Simulation summary

compound, symmetry, system, method, remark, result, experimental value
Mo1 S8 W2 Zr1, P-6m2, -, optB88-vdW, doubtful: it includes the strain energy of another functional's geometry, E_f -1.08 eV/atom, -
CoPd, P-6m2, +1.2% uniaxial strain along [11-20], RPBE, -, net magnetic moment μ 1.12 μB/atom, unstrained CoPd (phase not stated): saturation moment per atom = 1.16 μB
WMoSeS2Te, -, "sheet, +0.8% uniaxial strain along a shortest lattice vector", PBE, doubtful, ionization potential (IP) 5.76 eV, -
Sb2 Se1 Te2, -, "two-dimensional crystal, +1.5% biaxial strain in its plane", r2SCAN, doubtful, electron affinity χ 4.80 eV, -